Calculated properties

DFT-PBEsol run on La2S2Te (P-3m1) finished: density = 5.356 g cm⁻³, nearest-neighbor distance averaged over all atoms = 2.919 Å, a-axis lattice constant = 4.680 Å, lattice constant c = 7.675 Å, ⟨d⟩ from the La site to its 4 NNs = 2.815 Å